DFT results

crystal & symmetry & system & theory & distance from Ni to O (the 4th nearest O) [Å] & stretching force constant between Ni and O (the 4th nearest O) [eV/Å²] & distance from Ni to O (the 5th nearest O) [Å] & stretching force constant between Ni and O (the 5th nearest O) [eV/Å²] & distance from Ni to O (the 6th nearest O) [Å] & stretching force constant between Ni and O (the 6th nearest O) [eV/Å²] \\
\hline
monoclinic hafnium oxide & P21/c & Ni_Hf, charge state -2, 2 unpaired electrons & DFT (r2SCAN) & 2.17 & 0.2 & 2.26 & -1.2 & 2.29 & -1.0 \\